HSE gives Cu₁₁RhCa₁₂As₁₂ (P6̄2m) a volume of 20.2 Å³/atom. r²SCAN gives Th₃CeO₈ (Pmmm) a volume of 14.3 Å³/atom. r2SCAN+D4 predicts that MoBi₆O₉Cl₆ (C2/m) has a volume of 17.9 Å³/atom. r2SCAN+rVV10 gives NdCs₂Cl₅ (Pnma) a volume of 34.3 Å³/atom. r2SCAN+rVV10 gives TiWTe4 (Pmn21) a volume of 25.9 Å³/atom. r²SCAN gives Ir₄YNaSi₄ (P4/mmm) a volume of 16.4 Å³/atom. r²SCAN gives Y2Mn2B7C (Pmc21) a volume of 9.6 Å³/atom. r²SCAN gives Y4Th3RuGe2Si10 (Pm) a volume of 20.4 Å³/atom.